- rhombohedral Fe4CoZnO8 (space group No. 160): r²SCAN bulk modulus B 189 GPa
- Pt4Te3I4 (space group P-1): r²SCAN+rVV10 bulk modulus B 22 GPa
- orthorhombic AuSbS (space group No. 62): r²SCAN+rVV10 bulk modulus B 59 GPa
- monoclinic MoMnSr2O6 (space group No. 14): r²SCAN+U bulk modulus B 136 GPa